First-principles data

Q: What does HSE06+SOC give for electrons in AgCuCdGeSe4 (I-4)?
A: The Seebeck coefficient at 600 K and a carrier concentration of 1e+18 cm⁻³ is -292 uV/K, the Seebeck coefficient at 600 K and a carrier concentration of 1e+19 cm⁻³ is -126 uV/K and the Seebeck coefficient at 600 K and a carrier concentration of 1e+20 cm⁻³ is -50 uV/K.

Q: What does DFT-r2SCAN give for Cu2RuO5 (No. 12) (remark: has imaginary modes; without LO-TO splitting)?
A: The ω_max(Γ) is 832 1/cm.

Task: estimate the DFT-r2SCAN result for V4Co5Sb5 (No. 82) (at 600 kelvin).
Answer: 100 × F_cubic/F_harmonic at classical thermal displacements 18, percentage of the inverse lifetime of heat-carrying phonons due to four-phonon collisions 5 and coherence contribution to lattice thermal conductivity in percent 4

Task: estimate the r2SCAN+U result for VP2O7 (C2/c).
Answer: average second-order on-site IFC of V atoms 543 N/m, average second-order on-site IFC of P atoms 1041 N/m and average second-order on-site IFC of O atoms 394 N/m

Q: What does HSE06+SOC give for negative charge carriers (e⁻) in β-quartz BeF2?
A: The peak relaxation-time-normalized power factor at 300 K is 3.5 ×10¹⁰ W/(m K² s), the peak relaxation-time-normalized power factor at 600 K is 9.6 ×10¹⁰ W/(m K² s) and the peak relaxation-time-normalized power factor at 900 K is 18 ×10¹⁰ W/(m K² s).

Q: What does DFT-r2SCAN give for MgS (No. 216)?
A: The c_v at 298 K is 0.773 J g⁻¹ K⁻¹.

Q: What does DFT-r2SCAN give for Mg3WN4 (No. 31) (remark: signs depend on the cell's orientation)?
A: The e15 is 0.18 C/m2, the e24 is 0.26 C/m2, the e31 is 0.51 C/m2, the e32 is 0.45 C/m2 and the e33 is -1.32 C/m2.

Task: estimate the r2SCAN+rVV10 result for Ca3PI3 (No. 214).
Answer: Ca-projected mean phonon frequency 168 1/cm, P-projected mean phonon frequency 231 1/cm and I-projected mean phonon frequency 75 1/cm

Task: estimate the DFT-r2SCAN result for Sc2S3 (No. 148) (at 300 kelvin).
Answer: median free path ℓ of the phonons that carry heat 44 nm, median group velocity v_g of the heat carriers 3.4 km s⁻¹ and median τ_ph (heat carriers) 11 ps

Task: estimate the r2SCAN+SOC result for negative charge carriers (e⁻) in Sn(AsO4)F (No. 62).
Answer: Seebeck coefficient at 300 K and a carrier concentration of 1e+18 cm⁻³ -370 uV/K, Seebeck coefficient at 300 K and a carrier concentration of 1e+19 cm⁻³ -183 uV/K and Seebeck coefficient at 300 K and a carrier concentration of 1e+20 cm⁻³ -54 uV/K

Task: estimate the DFT-r2SCAN result for TmHg (Pm-3m).
Answer: average second-order on-site IFC of Tm atoms 76 N/m and average second-order on-site IFC of Hg atoms 44 N/m

Q: What does r2SCAN+rVV10 give for GeSbS (Pnna) (at 300 K)?
A: The 100 × F_cubic/F_harmonic at classical thermal displacements is 16, the percentage of the inverse lifetime of heat-carrying phonons due to four-phonon collisions is 12 and the coherence contribution to lattice thermal conductivity in percent is 3.

Q: What does r2SCAN+rVV10 give for chalcopyrite MgSnAs2 (No. 122) (at 300 kelvin)?
A: The κ_lat (a axis) is 13 W/mK, the lattice thermal conductivity along [010] is 13 W/mK and the lattice part of the thermal conductivity along c is 13 W/mK.

Task: estimate the DFT-r2SCAN result for Cs3Ta(O2)4 (No. 121) (remark: signs depend on the cell's orientation).
Answer: electro-optic coefficient r63 1.56 pm/V and electro-optic coefficient r41 0.60 pm/V

Task: estimate the DFT-r2SCAN result for Zr6Ru7Al16 (No. 225).
Answer: dν/dP of the highest-wavenumber mode 4.4 cm-1/GPa, Grüneisen parameter γ_i of the highest-wavenumber mode 1.78, minimum of −∂ln ω_i/∂ln V over modes with ω_i ≥ 50 cm-1 0.8 and bulk modulus 157 GPa

Task: estimate the r2SCAN+rVV10 result for H9Si3N (P-1).
Answer: upper limit of the phonon spectrum 2240 1/cm, highest zone-center longitudinal optical phonon frequency 2239 1/cm, average phonon frequency 949 1/cm, equivalent Debye temperature for the first phonon frequency moment 1821 K, width of the largest phonon bandgap 1150 1/cm and energy of zero-point lattice vibrations 176.6 meV atom⁻¹